First-principles data

Task: estimate the HSE06 result for a tin-on-aluminum substitution (SnAl) in tetragonal Al4PAs2Sb (I-42m) (1 in every 16 substituted).
Answer: computed widest DOS gap near the Fermi level EF 1.368 eV and computed energy gap between occupied and unoccupied states 0.000 eV